Q: What does r2SCAN+U+rVV10 give for Cs2CoI5 (I4mm)?
A: The enthalpy of formation is -0.9 eV/atom.

Q: What does r2SCAN+rVV10 give for As8Te3 (R-3m, No. 166)?
A: The enthalpy of formation is 0.0 eV/atom.